formula	case	method	remark	ΔEB(Ti 2p3/2) relative to the substrate line [eV]
TiN(111) covered by 2/3 ML O + 1/3 ML OH, both on the N sites that continue the bulk lattice	surface Ti atom (bonded to 2 O and 3 N, and to O of the adsorbate; 1.1 Å below the adsorbate-free surface's top heavy atom; one of 2 alike) beside adsorbed atomic O, adsorbed at an areal density of 1.08/nm²	RPBE ΔSCF on r2SCAN+rVV10 geometries	its lab check passed, but had no case like this; an idealized termination; a bond of the surface opens	0.37